First-principles data

compound, symmetry, theory, low-frequency dielectric constant, experiment
TiO2, Pnma, PBEsol, 13.0, "TiO2 (phase not stated): static permittivity = 90 (ceramic, at 1 MHz)"